First-principles data

We ran rev-vdW-DF2 on Ti(NMe2)4 adsorbed on bare Ir(111) (coverage 0.98 per nm², intact) and found that its shortest Ti-Ir bond length between adsorbate and surface is 2.76 Å.